compound	space group	system	functional	remark	result
CsMn2O4	No. 59	-	r2SCAN+U	-	average Bader charge of Cs 0.88 e; average Bader charge of Mn 1.90 e; average Bader charge of O -1.17 e
Mg3Ga2Al2	No. 71	-	r2SCAN	-	optical reflectivity R at 450 nm 79 %; optical reflectivity R at 550 nm 80 %; optical reflectivity R at 633 nm 80 %; optical reflectivity R at 650 nm 80 %
Zr7Bi2	No. 189	-	r2SCAN	-	interband imaginary permittivity ε″ at 3 eV 15; interband imaginary permittivity ε″ at 5 eV 11
MnRhSb	F-43m	-	r2SCAN	-	mean Bader atomic volume of manganese 12.9 Å3; mean Bader atomic volume of rhodium 20.4 Å3; mean Bader atomic volume of antimony 23.5 Å3
Sr3FeTiO7	No. 107	-	r2SCAN+U	-	elastic stiffness C11 263 GPa; elastic stiffness C12 81.3 GPa; elastic stiffness C13 92.2 GPa; elastic stiffness C33 254 GPa; elastic stiffness C44 79.6 GPa; elastic stiffness C66 97.6 GPa
Pb2SnCl6	No. 136	-	r2SCAN+rVV10	-	energy above hull (E_hull) 84 meV per atom; E_coh per atom 3.25 eV atom⁻¹; ρ_calc 4.24 g cm⁻³; formation energy with SOC -1.224 eV atom⁻¹
HgVAsO6	No. 149	-	r2SCAN	-	formation energy from the elements -1.5 eV atom⁻¹
CaCuO2	Cmmm	-	r2SCAN	-	elastic stiffness C11 355 GPa; elastic stiffness C12 87.8 GPa; elastic stiffness C13 34.8 GPa; elastic stiffness C22 373 GPa; elastic stiffness C23 23.0 GPa; elastic stiffness C33 199 GPa
Ca2Fe(BO3)2	No. 12	-	r2SCAN+U	-	electron density-of-states effective mass 10 m₀; conduction-band effective DOS at 300 K 8.3e+20 cm⁻³; CB1–CB2 separation within the CBM spin channel 0.07 eV; effective mass of holes 24 m₀; hole DOS mass mdh 19 m₀; valence band effective density of states Nv at 300 K 2.1e+21 cm⁻³
Gd3Ni2Rh2Si4	Immm	155Gd Mössbauer spectrum	r2SCAN	-	mean isomer shift δ with respect to a source in SmPd3 0.45 mm/s
Sr4Sb2S	No. 64	-	r2SCAN	-	r2SCAN band gap without spin-orbit coupling 1.40 eV
Zr10CrSb4As	No. 97	-	r2SCAN	metallic, and in good metals electrons carry most of the heat	Pugh's ratio B/G 1.95; speed of sound (longitudinal) 5.15 km s⁻¹; shear wave velocity 2.84 km s⁻¹; vm 3.17 km s⁻¹; Debye characteristic temperature 340 K; glass limit of κ_lat 0.78 W/m·K
Rb3Zn2VF9	No. 164	-	r2SCAN+U	-	formation energy from the elements -2.9 eV atom⁻¹
Sr2MgAu2Zn	No. 72	-	r2SCAN	-	magnitude of e²qQ/h at the Mg site 1.68 MHz; position of the highest-frequency peak in the magnesium NQR spectrum 0.477 MHz; electric field gradient Vzz at Zn 0.81 ×10²¹ V/m²; quadrupole asymmetry parameter for zinc 0.31; magnitude of e²qQ/h at the Zn site 2.37 MHz; position of the highest-frequency peak in the zinc NQR spectrum 0.699 MHz
CsRbHBr3	Cmcm	-	r2SCAN+rVV10	-	me* along c 0.36 m₀; effective mass of electrons along the crystallographic a axis 0.44 m₀; conduction-band effective mass along b 0.47 m₀
C20H12Ag2O4	No. 15	-	r2SCAN+rVV10	-	volume per atom 10 Å³ per atom